## tetragonal double perovskite O6Sr2WZn(100) surface, 11.1 Å film
HSE06 hybrid DFT results
⟨dNN⟩: 1.986 Å
geometric slab thickness excluding atomic radii: 11.04 Å
shortest interatomic contact: 1.761 Å

## GaHf4InN2(11-20) surface [P-6m2, No. 187], 8.0 Å film
r2SCAN meta-GGA results
⟨dNN⟩: 2.331 Å
geometric slab thickness excluding atomic radii: 6.447 Å
shortest interatomic contact: 2.075 Å

## BaBiCuSe3(010) surface [P2_1/m, No. 11], 10.4 Å film
HSE06 hybrid DFT results
⟨dNN⟩: 2.684 Å
geometric slab thickness excluding atomic radii: 9.030 Å
shortest interatomic contact: 2.383 Å

## 3R-CuGaO2(10-10) surface, 4.3 Å film
r2SCAN meta-GGA results
⟨dNN⟩: 1.831 Å
geometric slab thickness excluding atomic radii: 3.506 Å
shortest interatomic contact: 1.710 Å

## Nb4AlGeC2 [P-6m2], (11-20) surface, 6.3 Å film
r2SCAN meta-GGA results
⟨dNN⟩: 2.246 Å
geometric slab thickness excluding atomic radii: 5.125 Å
shortest interatomic contact: 2.059 Å

## K2PbSeTe(010) surface [P2_1/m, No. 11], 13.5 Å film
HSE06 hybrid DFT results
⟨dNN⟩: 2.964 Å
geometric slab thickness excluding atomic radii: 12.65 Å
shortest interatomic contact: 2.622 Å

## Pd2Se6Te(11-20) surface [P-31m, No. 162], 10.1 Å film
r2SCAN meta-GGA results
⟨dNN⟩: 2.508 Å
geometric slab thickness excluding atomic radii: 9.034 Å
shortest interatomic contact: 2.422 Å

## ZrNb3CN3 [P3m1], (11-20) surface, 4.6 Å film
r2SCAN meta-GGA results
⟨dNN⟩: 2.035 Å
geometric slab thickness excluding atomic radii: 3.029 Å
shortest interatomic contact: 1.937 Å

## MoRu2Ni [Imm2], (100) surface, 6.8 Å film
r2SCAN meta-GGA results
⟨dNN⟩: 2.512 Å
geometric slab thickness excluding atomic radii: 5.257 Å
shortest interatomic contact: 2.473 Å

## AlRu2W(110) surface [P4/mmm, No. 123], 8.4 Å film
r2SCAN meta-GGA results
⟨dNN⟩: 2.566 Å
geometric slab thickness excluding atomic radii: 6.737 Å
shortest interatomic contact: 2.524 Å

## Co3GaMg2, slab model of the (10-10) surface, about 8 Å thick (on the ordered crystal's own axes), with Fe for the outermost Co
DFT (PBEsol) results
⟨dNN⟩: 2.451 Å
vertical height h between the lowest and highest atoms: 7.073 Å
distance from a substituent to the closest unsubstituted atom of the slab: 2.343 Å

## PSe2Y3, slab model of the (10-10) surface, about 14 Å thick ({211} on the underlying cubic axes), with In for the outermost Y
DFT (PBEsol) results
⟨dNN⟩: 2.762 Å
vertical height h between the lowest and highest atoms: 13.14 Å
distance from a substituent to the closest unsubstituted atom of the slab: 2.740 Å

## AuMnO3(100) surface [P2_1/m, No. 11], 4.4 Å film
r2SCAN meta-GGA results
remark: not the ground state
⟨dNN⟩: 1.947 Å
geometric slab thickness excluding atomic radii: 2.286 Å
shortest interatomic contact: 1.921 Å

## Ge4Pd5Pt4(101) surface [I4/m, No. 87], 11.1 Å film
r2SCAN meta-GGA results
⟨dNN⟩: 2.448 Å
geometric slab thickness excluding atomic radii: 9.705 Å
shortest interatomic contact: 2.373 Å

## HfTe(11-20) surface [P-6m2, No. 187], 11.1 Å film
r2SCAN meta-GGA results
⟨dNN⟩: 2.863 Å
geometric slab thickness excluding atomic radii: 10.10 Å
shortest interatomic contact: 2.824 Å

## MgHf2In3 [Cmmm], (100) surface, 6.2 Å film
r2SCAN meta-GGA results
⟨dNN⟩: 3.030 Å
geometric slab thickness excluding atomic radii: 4.704 Å
shortest interatomic contact: 2.969 Å